crystal; system; theory; remark; oxygen-17 quadrupolar coupling C_Q [MHz]; EFG asymmetry parameter η
InGaZnO4 with an amorphous structure; O atom (bonded to 1 In, 1 Ga and 2 Zn at 1.90 to 2.23 Å), melt-quench model no. 3, without defects; DFT (r2SCAN); "such values missed their lab check; a learned potential made the glass; the sign means little, as η is near 1"; 1.94; 0.92